crystal  symmetry  system  theory  remark  result  expt.
3C-SiC  #216  +0.75% uniaxial deformation along [110]  PW91  doubtful: the result may have an error that comes from the set-up or the analysis  mean electron effective mass 0.29 m_e  unstrained SiC (3C, F-43m): electron mass 0.32 m_e (conductivity)
ZrTa2C3  P-3m1  +0.8% uniaxial strain along [0001]  optB88-vdW  -  volume 11.8 Å³/atom  -
KCu3O2  R-3m  -  PBE+D3(BJ)  -  hole mass (harmonic mean over directions) 3.211 m_e  -
PbSnSeTe  #160  -  PBEsol  doubtful: the gap is so narrow that the bands may be crossed or inverted  calculated band gap 0.09 eV  -
TiCrAlC  #164  +2% (0001) biaxial strain  PBEsol  -  density of states within about 0.2 eV of the Fermi level 0.473 states/eV per atom  -
Pb2ZrSnO6  #123  -  revPBE  -  mean electron effective mass 0.33 m_e  -
WMoGe2Si2  #65  -  LAK  -  density of states within about 0.2 eV of the Fermi level 0.080 states/eV per atom  -
W7Mo  P-4m2  -3% uniaxial strain along [110]  EAM (force field)  -  volume 16.4 Å³/atom  -
GaB3N3As  #8  at 4 GPa  LDA  doubtful  hole mass (harmonic mean over directions) 0.391 m_e  -
PdPtS2  #160  -  rev-vdW-DF2  -  lowest optical phonon at the zone centre (negative if imaginary) 123.5 cm⁻¹  -
MoW  #156  in the TiW lattice  PBE  -  density of states within about 0.2 eV of the Fermi level 1.099 states/eV per atom  -
TiTaNb2N4  #156  -  r2SCAN+D3(BJ)  -  volume 10.2 Å³/atom  -
cubic perovskite PbSnO3  #221  -  TPSS  -  mean electron effective mass 0.24 m_e  -
InCo3BiS2  #166  -  MACE-MPA-0 (machine-learned potential)  -  elastic constant C44 54.25 GPa; Poisson's ratio (Hill average) 0.249; longitudinal speed of sound in a polycrystal 4.397 km/s; transverse speed of sound in a polycrystal 2.543 km/s; elastic Debye temperature 329.3 K  -
Zr4AgCu  C2/m  +2.25% uniaxial strain along [010]  PBEsol  -  density of states within about 0.2 eV of the Fermi level 0.654 states/eV per atom; energy relative to the unstrained cell 3.005 meV/atom; uniaxial stress, positive in tension 2.232 GPa  -
Cd4HgTe5  #44  -  SevenNet-l3i5 (machine-learned potential)  -  volume 36.5 Å³/atom  -
CaZnSSe  P3m1  -  PET-MAD-S 1.6+D3(BJ) (machine-learned potential)  without LO-TO splitting  highest zone-center phonon frequency 353 cm-1  -
Sn3ZnO4  -  two-dimensional crystal  revPBE+D3(BJ)  doubtful  electron affinity 2.60 eV  -
TiW2  #65  -1.5% (001) biaxial strain  MACE-MPA-0 (machine-learned potential)  -  volume 15.8 Å³/atom  -
GaAlN2  #31  -  HSE03  -  calculated smallest direct gap 3.640 eV  -
CoPd3Si4  #6  -1.2% (001) biaxial strain  PBEsol  -  density of states at the Fermi level 0.278 states/eV per atom; energy relative to the unstrained cell 3.345 meV/atom; mean in-plane stress, positive in tension -3.212 GPa  -
InAl2P2N  #156  -  PBE  -  formation energy -0.28 eV/atom  -
TiWAl4  #38  -  EAM (force field)  -  lowest optical phonon at the zone centre (negative if imaginary) 105.8 cm⁻¹  -
WMoS4  #187  +3% (0001) biaxial strain  PET-OMat-S+D3(BJ) (machine-learned potential)  -  energy relative to the unstrained cell 25.41 meV/atom; mean in-plane stress, positive in tension 7.476 GPa  -